{"compound": "LaCoIr", "space_group": "Imma", "system": "Pt substituting for Co, 8.33% Pt", "method": "r2SCAN", "density of states within about 0.4 eV of the Fermi level [states/eV per atom]": 1.010}
{"compound": "Cl1 F2 Ge1 Rb1", "space_group": "P2_1/m, #11", "system": "neutral missing Rb atom (V_Rb), 40-atom cell, from the pure elements", "method": "PET-OMat-S+D3(BJ) (machine-learned potential)", "formation energy [eV]": 3.9}
{"compound": "AlB2-type HfB2", "space_group": "P6/mmm", "system": "Rh substituting for Hf, 1 in 8", "method": "HSE06", "substitution energy [eV]": 4.4}
{"compound": "NbMoRuC", "space_group": "P-6m2", "method": "r2SCAN+D3(BJ)-ATM", "formation energy [eV per atom]": -0.2}